DFT results

formula & symmetry & case & method & mean energy to give off all its Sr as a solid by the RPA [eV per Sr atom] \\
\hline
SrCo2Ge2 & I4/mmm & reaction: emptying_Sr & the RPA on a reaction (on r2SCAN's orbitals) & 1.12 \\